DFT results

We ran DFT-PBEsol on ZnAl$_2$O$_4$ spinel in #227 and found that its E$_{form}$ is -2.7 eV atom⁻¹. Experiment gives it a formation enthalpy of -2067 kJ/mol (cubic).

When Bi on the Sn site in orthorhombic ordered Sn$_{0.5}$Si$_{0.5}$O$_2$ in #65 (+1% (001) epitaxial strain ({001} in tetragonal indexing), dopant fraction 1/4) is calculated with DFT-PBE (remark: doubtful), the cell spin magnetic moment is 0.218 Bohr magnetons and the largest local spin magnetic moment μ$_{spin}$ is 0.051 Bohr magnetons.

When orthorhombic NiGe(010) in #62 (3.4 Å thick film) is calculated with DFT-PBEsol, the electronic DOS in a window of about ±0.4 eV centered on the Fermi energy is 0.668 states/eV per atom.

We ran DFT-PBE on Ni on the Cu site in rhombohedral InCu$_3$O$_2$ in #166 (1 out of 12) (remark: doubtful: it includes the strain energy of another functional's geometry) and found that its energy of substitution is 0.2 eV.

When Y on the La site in delafossite LaCuO$_2$ in #166 (1 out of 8) is calculated with B3LYP, the calculated width of the largest electronic gap close to E$_F$ is 4.393 eV and the calculated HOMO-LUMO gap is 4.393 eV.

We ran TPSS on rhombohedral ordered Sn$_{0.2}$Ge$_{0.8}$Se$_{0.2}$Te$_{0.8}$(11$\bar{2}$0) in #160 (6.3 Å thick film) and found that its electron affinity is 4.2 eV.

When W on the Hf site in orthorhombic ordered Hf$_{0.5}$Zr$_{0.5}$Si in #26 (dopant: W, 25%) is calculated with PW91, the electronic DOS in a window of about ±0.4 eV centered on the Fermi energy is 0.381 states/eV per atom.

We ran DFT-PBE on monoclinic Mg$_3$Zn$_3$SSe$_5$ in #8 and found that its minimum atomic pair distance r$_{min}$ is 2.414 angstrom.

When tetragonal NaScPd$_2$ in #123 is calculated with DFT-PBE, the c$_{13}$ is 37.48 GPa, the c$_{33}$ is 62.05 GPa, the c$_{44}$ is 26.61 GPa, the VRH Poisson's ratio is 0.307, the longitudinal wave speed c$_L$ in a polycrystal is 3.611 km/s and the polycrystalline shear wave velocity is 1.905 km/s.

When NbTiO4 in I-4m2 is calculated with optB86b-vdW+U, the total magnetic moment per atom is 0.1 μ_B/atom.

When Sn on the Sb site in cuprostibite (Cu$_2$Sb) (dopant: Sn, 25%) is calculated with DFT-r2SCAN, the electronic DOS in a window of about ±0.4 eV centered on the Fermi energy is 0.292 states/eV per atom.

When orthorhombic ScTaRu$_2$Si$_2$(100) in #31 (8.0 Å thick film) is calculated with r2SCAN+rVV10 (remark: doubtful: it includes the strain energy of another functional's geometry), the γ$_{surf}$ is 2.8 J m-2.